First-principles data

pristine nickel (111) substrate, surface Ni atom (bonded to 9 Ni, and to O of the adsorbate; level with the adsorbate-free surface's top heavy atom; one of 3 alike) beside reacted MoO2Cl2 (split into ClMoO2 (on Ni) and Cl (on Ni)), coverage = 1.20/nm2
functional: r2SCAN ΔSCF on r2SCAN+rVV10 geometries
remark: its lab check passed, but had no case like this; other products may be lower; about the mean of a spin-split line
core-level Ni 2p3/2 binding-energy shift (relative to the substrate's own line): -0.16 eV
initial-state part of the Ni 2p3/2 shift (relative to the substrate's own line): -0.24 eV
final-state (screening) part of the Ni 2p3/2 shift (relative to the substrate's own line): 0.08 eV